Computed values

Crystal & System & Functional & Remark & Shortest Hf–O bond length [Å] & Largest bonded Hf–O distance [Å] & Bond length d(Hf-H) [Å] \\
\hline
bare monoclinic HfO2(-111) & surface Hf atom (bonded to 6 O and H; 0.9 Å below the adsorbate-free surface's top heavy atom; one of 2 alike) beside intact adsorbed trisilylamine, coverage 0.76 per nm² & r²SCAN+rVV10 & at best metastable, as a reacted form is lower & 2.03 & 2.27 & 2.12 \\